Q: What does revTPSS give for TcMg2Sc3 in Cmmm, orthorhombic?
A: The cell volume per atom is 20.9 Å^3/atom.

Q: What does r2SCAN with the coupling to phonons give for ZnNiDy in P-62m, hexagonal?
A: The r2SCAN electronic specific heat coefficient γ, including any spin-orbit correction is 8.57 mJ/(mol K²).

Task: estimate the HSE06 result for Sn5Ir3 in P2_1/c, monoclinic.
Answer: calculated smallest direct band-gap energy E_g,dir 0.41 eV and calculated SOC-corrected band gap 0.40 eV

Task: estimate the r2SCAN result for KZn2(BO3)Br2 in R32.
Answer: shear modulus of elasticity 14 GPa and modulus of elasticity 36 GPa

Q: What does r2SCAN+rVV10 give for Hg3CdTe4 in P-43m?
A: The volumetric mass density is 7.31 g/cm³, the energy above the lowest-energy combination of other phases is 4 meV/atom, the energy of cohesion is 1.92 eV/atom and the density of states at the Fermi energy is 0.00 per eV per atom.

Q: What does Boltzmann equation in the hybrid HSE06 give for orthorhombic vanadium(III) phosphate in Cmcm, orthorhombic (temperature: 300)?
A: The average fractional linewidth Γ/ω at T = 300 K from the HSE06 phonon BTE is 0.91 % and the ratio of coherences' conductivity κ_C to total lattice thermal conductivity at 300 K (Boltzmann equation, HSE06) is 1.13 %.

Task: estimate the r2SCAN result for NaCaNdF6 in P3.
Answer: largest principal value of the r2SCAN BTE lattice thermal conductivity tensor at 300 K 3.96 W m⁻¹ K⁻¹

Task: estimate the r2SCAN+U result for BaMnO2I in Cmcm.
Answer: bulk elastic modulus 43 GPa